1. ZnSc2SnN4 (space group I-4): MACE-MPA-0 (machine-learned potential) bulk modulus B 125 GPa
2. TaMoRh6 (space group P-6m2): GGA-PBEsol bulk modulus B 300 GPa